Calculated properties

| formula | symmetry | system | method | remark | result |
|---|---|---|---|---|---|
| 3C-SiC | F-43m | B on C's site next to P on Si's site, 3C polytype, charge +1, spin 1/2, about Cs symmetry, nucleus: C with 4 Si at 1.88 to 1.89 Å, 3.08 Å from the atom with the most spin, mean of 2 alike | DD-PBE0 on HSE06 geometries | probably depends on the cell's size | A_iso(¹³C) 1.88 MHz; ¹³C anisotropic hyperfine parameter b (A∥ = a + 2b) 2.55 MHz; ∫(ρ↑ − ρ↓) dV over the atom's Voronoi cell 0.022 electrons |
| C | Fd-3m | Ag on C's site, charge +2, spin 1/2, about C3v symmetry, nucleus: C with 3 C at 1.47 to 1.50 Å and 1 Ag at 1.90 Å, 3.16 Å from the atom with the most spin, mean of 3 alike | r2SCAN on HSE06 geometries | in a test radical the isotropic part was over 25% off the all-electron value | A_iso(¹³C) 7.20 MHz; ¹³C anisotropic hyperfine parameter b (A∥ = a + 2b) 4.92 MHz |